crystal; symmetry; functional; theoretical band gap [eV]
Li4Au2GaPb; R3m; PBE; 0.00